Computed values

With HSE06, we obtain for Lu4N2S2Se [C2/m] a mean distance from the Lu site to its first shell of neighbours of 2.208 Å.